Calculated properties

HSE06@PBE gives orthorhombic Cd3Se2Te(110) surface in #36 (8.7 Å thin film) an E_vac − E_VBM of 6.1 eV.
MS2 predicts that HfTaTe4 in P2/m has a calculated band gap of 0.0 eV.
PBE+D3(BJ) gives a neutral Se vacancy (site 3 of 4) in WMoS2Se2 in P3m1 (36-atom cell, from the pure elements) a formation energy E_f of 2.8 eV.
PBE predicts that rutile-type IrO2(001) surface (7.9 Å thin film) has an electronic density of states near the Fermi level (within about 0.2 eV) of 0.865 states/eV per atom.
rev-vdW-DF2 predicts that a sheet of Hf3S4Se2 in C2/m (2 layers) has a harmonic average of the effective mass of holes over crystal directions of 0.222 m₀.
PET-MAD-S 1.6 (machine-learned potential) predicts that orthorhombic WRuO4(100) surface in #65 (6.8 Å thin film) has an E_surf of 1.4 J m⁻².
PBEsol gives orthorhombic SnSi5(010) surface in #44 (17.8 Å layer with hydrogen surface passivation) an E_vac − E_VBM of 4.3 eV.
PBEsol predicts that orthorhombic ordered ZnS0.5Se0.5 in #26 has a ΔEf of -0.7 eV atom⁻¹.
PBEsol gives monoclinic TiTa2NbC4 in #10 a cell parameter a of 5.398 angstrom, a cell length b of 3.121 angstrom, a cell parameter along the c axis of 5.404 angstrom and an angle β between the conventional lattice vectors a and c of 109.4 deg.
PBE+D3(BJ) predicts that tetragonal ordered Ba0.5Sr0.5O in #123 has an electron effective mass of 0.50 m₀.
optB88-vdW predicts that cubic ZrN(001) surface (4.6 Å thin film) (remark: doubtful: it includes the strain energy of another functional's geometry) has an E_surf of 1.7 J m⁻².
HSE06 gives an ultrathin sheet of Sb2TaNbS8 an E_vac − EF of 5.6 eV.
RPBE gives orthorhombic ordered Mg0.8Zn0.2O(001) surface in #71 (14.9 Å thin film) a calculated band gap of 2.0 eV.
PBEsol predicts that a neutral antimony vacancy (V_{Sb}) (4-fold site) in tetragonal SrCu2Sb2 in #129 (pure-element reservoirs, 30-atom supercell) has a formation energy E_f of 0.8 eV.
HSE06@PBE predicts that HfSnO4 in P21/m has a calculated band gap of 4.6 eV.
r2SCAN gives monoclinic Cu2H in #12 an electronic density of states near the Fermi level (within about 0.4 eV) of 0.155 states/eV per atom.
PBE gives orthorhombic HfMoSi(010) surface in #62 (5.2 Å thin film) an electronic density of states near the Fermi level (within about 0.2 eV) of 0.914 states/eV per atom.
r²SCAN+rVV10 predicts that an ultrathin sheet of rhombohedral NiBr2 in #166 (layer count 1) has an E_vac − E_VBM of 6.6 eV.
PBEsol predicts that trigonal ordered Sn0.5Ge0.25Si0.25 in #156 has a bulk modulus K of 52 GPa.
r2SCAN gives lead substituting for aluminum (Pb_{Al}) (site 5 of 6) in monoclinic GaAl6As7 in #8 (1 of 18 replaced) (remark: doubtful) a cell spin magnetic moment of 0.241 μB and a largest local spin magnetic moment μ_spin of 0.024 μB.
r2SCAN gives Zn12SeSTe10 in P1 a harmonic average of the effective mass of holes over crystal directions of 0.285 m₀ and a Zn6SeTe5–Zn6STe5 mixing energy (C2 endmembers as reference) of 0.205 meV atom⁻¹.
PBEsol gives hexagonal Co3Cu in #187 a ΔEf of 0.1 eV atom⁻¹.
PBE predicts that bromine substituting for tellurium (Br_{Te}) in a sheet of GaTe (1 of 18 replaced) has an E_vac − EF of 4.0 eV.
PBE predicts that C54 TiSi2(001) surface (12.8 Å thin film) (remark: doubtful: it includes the strain energy of another functional's geometry) has an E_surf of 1.9 J m⁻².
r²SCAN+rVV10 predicts that an ultrathin sheet of 1T-HfS2 (3-layer-thick film) has a calculated min. direct gap of 2.267 eV.
As measured, bulk ZnO (wurtzite, P63mc) has a band gap of 3.2 eV. HSEsol gives the (001) surface of rock-salt ZnO in Fm-3m (6.4 Å film) a calculated min. direct gap of 3.758 eV.
PBE predicts that rhombohedral ordered Cs0.5Na0.5Cl(11-20) surface in #166 (4.4 Å thin film) has an electron affinity χ of 1.4 eV.
r²SCAN+rVV10 gives the (010) surface of W3Ag in Cmmm (4.4 Å film) an E_vac − EF of 4.6 eV.
optB88-vdW gives a neutral lutetium vacancy (V_{Lu}) in cubic Li2LuIn in #225 (pure-element reservoirs, 32-atom supercell) a formation energy E_f of 0.2 eV.
r²SCAN+rVV10 predicts that AgP2BiSe6 in P21 (remark: doubtful: it includes the strain energy of another functional's geometry) has a ΔEf of -0.2 eV atom⁻¹.
optB86b-vdW gives TaReS4 in Pm a calculated band gap of 0.6 eV.
PET-OMat-S (machine-learned potential) predicts that a neutral lithium-on-gold antisite (Li_{Au}) in cubic Li3Au in #225 (Au-rich limit, 32-atom supercell) has a formation energy E_f of 2.3 eV.